First-principles data

Compound  Space group  System  Functional  Result
HfN2Sn  #160  -  HSE06  calculated band gap 1.59 eV
LiSr2AsSe  P63/mmc  -  HSE06  calculated band gap 2.03 eV
K2Pb2Te3  C2/c  -  HSE06  calculated band gap 1.17 eV
GdRh3  #166  (0001) face  r2SCAN  surface energy 1.85 J/m2
CuO3Ta  #167  (10-11) face  PBEsol  surface energy 0.81 J/m2
Sc4Se2Te  #63  -  r2SCAN+rVV10  shear modulus 33 GPa; Young's modulus 86 GPa
Cu2HgSnTe4  #121  -  HSEsol  volume 29.3 Å³/atom
AcRaS2  #141  -  r2SCAN  energy of formation -2.22 eV/atom
In31Rb  #139  -  PBEsol  volume 26.2 Å³/atom
GeO6Sn2  #14  -  HSE06  calculated band gap 2.93 eV
CuPd2Ta  #139  neutral Cu vacancy (V(Cu))  r2SCAN  change of the net moment by a vacancy 0.00 μB
Ho3Cu3AlSi2  Cmc21  (001) surface  r2SCAN  surface energy 1.67 J/m2
As3Ge2LiO12  #167  -  r2SCAN+rVV10  energy of formation -1.58 eV/atom
tetragonal Ge2Lu2O7  -  (100) face  r2SCAN  surface energy 1.64 J/m2
CdZnTe2  P-4m2  -  r2SCAN+rVV10  shear modulus 18 GPa; Young's modulus 48 GPa
Ba2AsF  R-3m  (0001) surface  r2SCAN+rVV10  semilocal ionisation energy 2.49 eV; semilocal electron affinity 1.27 eV
B4N4NbO6Sn2V  #149  -  r2SCAN  volume 15.2 Å³/atom
CN4SiZr4  #160  -  r2SCAN  net moment 0.00 μB/atom
BaO6RhSrTa  #216  (110) face  r2SCAN  surface energy 1.67 J/m2
Cu2Se8Zn7  #44  -  r2SCAN  net moment 0.00 μB/atom
B2Ni5SiZn2  #127  -  r2SCAN  shear modulus 66 GPa; Young's modulus 178 GPa
Mg2Pt2Rh  #139  (112) face  PBEsol  surface energy 1.77 J/m2
Ni3SnGe2  Immm  slab: large  RPBE  adsorption energy of H by RPBE -0.26 eV
Zr4W3Mo3Re2  R-3m  -  r2SCAN  volume 18.1 Å³/atom